Calculated properties

LDA run on (110)-oriented Ni surface, 7.3 Å thick film finished: work function = 4.37 eV; vs experimental value: work function 5.04 eV (fcc, single crystal, (110) face, photoemission)
r²SCAN run on (110)-oriented orthorhombic Ta₂O₅ surface (Cmmm, No. 65), 11.1 Å thick film (remark: doubtful: it includes the strain energy of another functional's geometry) finished: surface energy = 0.74 J/m2